{"compound": "Nb4AuGaC2", "space_group": "P-6m2, hexagonal", "method": "r2SCAN", "unscreened free-electron (Drude) plasma energy [eV]": 3.74, "smallest eigenvalue of the unscreened plasma frequency tensor [eV]": 1.69, "lowest volume plasmon energy E_p [eV]": 17.38, "plasmonic figure of merit −ε′/ε″ at 633 nm": 0.02, "solar absorptance α_s (opaque) [%]": 43, "fraction of daylight transmitted by a 10-nm-thick film [%]": 24}
{"compound": "ScZrC", "space_group": "C2/m, monoclinic", "method": "r2SCAN", "unscreened free-electron (Drude) plasma energy [eV]": 3.07, "smallest eigenvalue of the unscreened plasma frequency tensor [eV]": 1.76, "lowest volume plasmon energy E_p [eV]": 15.46, "solar absorptance α_s (opaque) [%]": 53, "fraction of daylight transmitted by a 10-nm-thick film [%]": 45, "bandwidth of hyperbolic dispersion [eV]": 0.00}